First-principles data

intermetallic Fe2MnAl (P4mm) by r2SCAN meta-GGA (remark: metallic, and in good metals electrons carry most of the heat) → Pugh's ratio B/G 2.34, longitudinal elastic wave velocity (vl) 5.39 km/s, shear sound velocity 2.81 km/s, vm 3.15 km/s, characteristic Debye temperature Θ 401 K, minimum lattice thermal conductivity 1.1 W m-1 K-1
LaY3Pd4 (Pm) by r2SCAN meta-GGA (remark: metallic, and in good metals electrons carry most of the heat) → Pugh's ratio B/G 3.39, longitudinal elastic wave velocity (vl) 3.96 km/s, shear sound velocity 1.82 km/s, vm 2.06 km/s, characteristic Debye temperature Θ 215 K, minimum lattice thermal conductivity 0.52 W m-1 K-1
Sc6CP2S3 (C2/m) by r2SCAN meta-GGA (remark: metallic, and in good metals electrons carry most of the heat) → Pugh's ratio B/G 1.38, longitudinal elastic wave velocity (vl) 7.70 km/s, shear sound velocity 4.67 km/s, vm 5.16 km/s, characteristic Debye temperature Θ 594 K, minimum lattice thermal conductivity 1.4 W m-1 K-1
calcium nickel rhodium carbide (Ca4Ni2RhC5) (C2/m) by r2SCAN meta-GGA (remark: metallic, and in good metals electrons carry most of the heat) → Pugh's ratio B/G 2.85, longitudinal elastic wave velocity (vl) 5.80 km/s, shear sound velocity 2.84 km/s, vm 3.18 km/s, characteristic Debye temperature Θ 376 K, minimum lattice thermal conductivity 1.0 W m-1 K-1
C6H2Cl3OTl (C2/c) by r2SCAN+rVV10 → Pugh's ratio B/G 1.98, longitudinal elastic wave velocity (vl) 2.69 km/s, shear sound velocity 1.48 km/s, vm 1.65 km/s, characteristic Debye temperature Θ 199 K, minimum lattice thermal conductivity 0.52 W m-1 K-1
Mn2Cu3Au4 (C2/m) by r2SCAN meta-GGA (remark: metallic, and in good metals electrons carry most of the heat) → Pugh's ratio B/G 3.37, longitudinal elastic wave velocity (vl) 3.83 km/s, shear sound velocity 1.77 km/s, vm 1.99 km/s, characteristic Debye temperature Θ 240 K, minimum lattice thermal conductivity 0.67 W m-1 K-1
intermetallic ZrIrCu4 (F-43m) by r2SCAN meta-GGA (remark: metallic, and in good metals electrons carry most of the heat) → Pugh's ratio B/G 2.64, longitudinal elastic wave velocity (vl) 5.10 km/s, shear sound velocity 2.56 km/s, vm 2.87 km/s, characteristic Debye temperature Θ 361 K, minimum lattice thermal conductivity 1.0 W m-1 K-1
Ti2FeNiIr2Ga2 (P-4m2) by r2SCAN meta-GGA (remark: metallic, and in good metals electrons carry most of the heat) → Pugh's ratio B/G 3.49, longitudinal elastic wave velocity (vl) 4.95 km/s, shear sound velocity 2.25 km/s, vm 2.54 km/s, characteristic Debye temperature Θ 317 K, minimum lattice thermal conductivity 0.93 W m-1 K-1
intermetallic ZrW6Mo (P4/mmm) by r2SCAN meta-GGA (remark: metallic, and in good metals electrons carry most of the heat) → Pugh's ratio B/G 2.24, longitudinal elastic wave velocity (vl) 5.17 km/s, shear sound velocity 2.73 km/s, vm 3.06 km/s, characteristic Debye temperature Θ 358 K, minimum lattice thermal conductivity 0.92 W m-1 K-1
Sc6TeSe5 (C2/m) by r2SCAN meta-GGA (remark: metallic, and in good metals electrons carry most of the heat) → Pugh's ratio B/G 2.00, longitudinal elastic wave velocity (vl) 5.11 km/s, shear sound velocity 2.80 km/s, vm 3.12 km/s, characteristic Debye temperature Θ 335 K, minimum lattice thermal conductivity 0.78 W m-1 K-1
ScPtAg2 (I4/mmm) by r2SCAN meta-GGA (remark: metallic, and in good metals electrons carry most of the heat) → Pugh's ratio B/G 3.03, longitudinal elastic wave velocity (vl) 4.13 km/s, shear sound velocity 1.98 km/s, vm 2.22 km/s, characteristic Debye temperature Θ 257 K, minimum lattice thermal conductivity 0.68 W m-1 K-1
CaGeF6 (P312) by r2SCAN meta-GGA → Pugh's ratio B/G 2.17, longitudinal elastic wave velocity (vl) 4.62 km/s, shear sound velocity 2.47 km/s, vm 2.76 km/s, characteristic Debye temperature Θ 345 K, minimum lattice thermal conductivity 0.94 W m-1 K-1